Simulation summary

Calculations on hexagonal Ba2Zn2SiSn (space group P-6m2) with PET-MAD-S 1.6 (machine-learned potential) yield a bulk elastic modulus of 44 GPa.
With HSE06, we obtain for tetragonal BiSnO2Br (space group I4mm) a CBM effective mass of 0.29 m_0.